Simulation summary

adsorbed H atom on Ru(0001) in the presence of preadsorbed ethylcyclopentadienyl (1.9 nm⁻²), surface cell area 1.59 nm² / rev-vdW-DF2 (remark: this method missed its lab check on clean surfaces) / H2(g)-referenced formation energy: -0.61 eV
MoO(OH)I2* on Mo(110) / rev-vdW-DF2 (remark: this method missed its lab check) / ΔEf [Mo(s), HI(g), H2O(g), H2(g) reference]: -6.49 eV